Calculated properties

WC gives Mg3ZnTe4 (P-43m) (+4.5% biaxial strain in the (111) plane, other dimensions held) a computed band gap Eg of 1.57 eV. DFT (PBEsol) predicts that ilmenite CdSnO3 (R-3) (+1.2% biaxial strain in the (10-10) plane) has a lowest ω_opt(Γ) (< 0 if imaginary) of 99.11 cm⁻¹.